Calculated properties

| Formula | Space group | System | Theory | Result |
|---|---|---|---|---|
| Pd3PtPb4 | Pm | on the lattice of Pd3PtSn4 | r2SCAN | mean distance to the nearest neighbour 2.688 Å; mean distance from the Pb site to its 6 nearest neighbours 2.754 Å |
| Mg2SeTe | P3m1, No. 156 | (0001) biaxial strain, ε∥ = -1.5%, ε⊥ = 0 | r2SCAN | mean distance to the nearest neighbour 2.607 Å; shortest distance from Te to its first shell of neighbours 2.720 Å; longest distance from Te to its first shell of neighbours 2.778 Å |
| VRuAgZn | F-43m, No. 216 | in the VRuRhZn lattice | r2SCAN | mean distance to the nearest neighbour 2.581 Å; mean distance from the Ag site to its 8 nearest neighbours 2.581 Å |
| NaLiAg2HfS4 | P-42m | +2% biaxial strain in the (001) plane, other dimensions held | r2SCAN | mean distance to the nearest neighbour 2.519 Å; shortest distance from Hf to its first shell of neighbours 2.397 Å; longest distance from Hf to its first shell of neighbours 2.397 Å |